Calculations on the (100) surface plane of sodium cyanamide (Na₂CN₂) (C2/m) (7.1 Å thick) with DFT-r2SCAN yield a γ_surf of 0.7 J/m².
Calculations on a neutral Cr vacancy (14-fold site) in V2Cr3 (I4/mmm) (25-atom cell, V-rich) with SCAN (remark: doubtful: it includes the strain energy of another functional's geometry) yield an E_f of 3.4 eV.